Calculated properties

1. gaseous Ti(OMe)2, name: dimethoxotitanium: PBE0-D3(BJ)//ωB97X-D3(BJ) (remark: not checked against measurements) vertical ionization energy 6.55 eV, adiabatic IP 6.38 eV, vertical electron affinity EA_v 0.33 eV, adiabatic electron affinity (AEA) 0.39 eV, VDE (anion) 0.38 eV
2. gaseous Ge(SH)2, name: bis(sulfanyl)germanium: binary-encounter-Bethe (BEB) theory on Hartree-Fock orbitals with an ωB97M-V threshold (remark: not checked against measurements) total electron-impact ionization cross section Q_ion(10 eV) 0.166 Å², total electron-impact ionization cross section Q_ion(12 eV) 1.09 Å², total electron-impact ionization cross section Q_ion(15 eV) 2.99 Å², total electron-impact ionization cross section Q_ion(20 eV) 5.98 Å², total electron-impact ionization cross section Q_ion(30 eV) 9.44 Å², total electron-impact ionization cross section Q_ion(50 eV) 11.6 Å²
3. yttrium-doped wurtzite Al₀.₈₃Sc₀.₁₇N (12.5% of cation sites), stress-free, one Al₃₄Sc₈Y₆N₄₈ SQS, homogeneous ferroelectric reversal along the path through the layered-hexagonal nonpolar reference: LDA P_s along c (ΔP/2) 110.1 μC cm⁻²
4. amorphous InGaZnO₄ (a-InGaZnO₄), O atom (bonded to 3 In and 1 Zn; 3.40 Å from the defect) at interstitial H (charge -1; as a hydroxyl; nearest metals In at 2.5 Å, Ga at 2.6 Å, Ga at 2.7 Å, In at 2.8 Å and Ga at 2.9 Å): r2SCAN (remark: such values missed their lab check; a learned potential made the glass; metals trap two of the electrons, and in HSE06 such forms are almost never as stable as charge +1) nuclear quadrupole coupling constant C_Q of ¹⁷O 2.95 MHz, EFG asymmetry parameter η 0.47
5. 4H-SiC (space group P63mc), Si on C's site, 4H polytype, charge 0, on the C site with 4 Si at 1.89 Å, atom: Si with 4 Si at 2.15 Å, part of the defect: r²SCAN ΔSCF (remark: such values missed their lab check; the frozen core may make Si's shifts 10 to 20% too large) Si 2p core-level shift with respect to the site-averaged pristine bulk value -3.15 eV, initial-state component of the Si 2p XPS chemical shift, referenced to the mean of all silicon sites in the defect-free crystal -2.86 eV, final-state contribution to the Si 2p core-level shift relative to the average over Si sites in the perfect crystal -0.29 eV
6. free-standing (011) slab of polar orthorhombic (Pca21) HfO₂ with 8 cation layers, P along c, 1 F⁻ adsorbed on the P+ surface and 1 F substituting for O on the P− surface per 37 Å²: r²SCAN+rVV10 (remark: not checked against measurements) layer-averaged bond length for cation layer 1 (layer 1 at the positive polar face) 2.066 Å, layer-averaged bond length for cation layer 2 (layer 1 at the positive polar face) 2.126 Å, layer-averaged bond length for cation layer 3 (layer 1 at the positive polar face) 2.134 Å, layer-averaged bond length for cation layer 4 (layer 1 at the positive polar face) 2.131 Å, layer-averaged bond length for cation layer 5 (layer 1 at the positive polar face) 2.130 Å, layer-averaged bond length for cation layer 6 (layer 1 at the positive polar face) 2.129 Å
7. bare TiN(100), O atom (bonded to C and Si, and to Ti of the surface) of intact adsorbed SiMe3(OEt), coverage 0.86 per nm²: r²SCAN on r²SCAN+rVV10 geometries (remark: the hole is probably overscreened in this small cell) O Bader charge (core-hole state, incl. hole charge) -0.83 e, number of electrons gained by the adsorbate on core-hole formation from Bader analysis, which overestimates the charge transfer 0.43
8. gas-phase ion-pair formation e⁻ + AlMe3(PH3) → AlMe2(PH3)⁺ + CH3⁻ + e⁻: B2GP-PLYP-D3(BJ)//ωB97X-D3(BJ) (remark: not checked against measurements) thermochemical threshold at 0 K 8.69 eV